## Au3TeSe3Br in R3m
PET-OMat-S (machine-learned potential) results
bulk modulus: 16 GPa

## Ag2 Co3 Ru3 in P3m1, No. 156
HSE results
remark: not the ground state
magnetic moment: 1.21 μB per atom